DFT results

| Formula | System | Method | Remark | Minimum N–Si bond length [angstrom] | Longest N-Si bond distance [angstrom] | Nitrogen–hafnium bond distance to the adsorbate [angstrom] |
|---|---|---|---|---|---|---|
| bare β-Si3N4(0001) | surface N atom (bonded to 2 Si, and to Hf of the adsorbate; 0.3 Å below the adsorbate-free surface's top heavy atom) beside the adsorbed product of the step Hf(NEtMe)4 → Hf(NEtMe)3* + NEtMe*, coverage 0.67 per nm² | r²SCAN+rVV10 | the surface is metastable, as it has a lower form; the product may have lower forms | 1.75 | 1.76 | 1.98 |